formula & system & method & length of the Ga–O bond to the leaving group [Å] & Ga–F bond distance (new bond) [Å] & angle between the newly formed bond and the leaving-group bond [°] \\
\hline
intermediate of the GaCl2(H2O)-OGa(OH)2(H2O) + F⁻ reaction (Ga–O cleavage, aqueous, Ga2O3 cluster model) & 3 further explicit waters, etchant at 1 mol/L, a path on which the metal first binds the new group; at this point: with the bond whole and a new group other than water on the metal & B3LYP-D4/C-PCM & 1.871 & 1.830 & 107 \\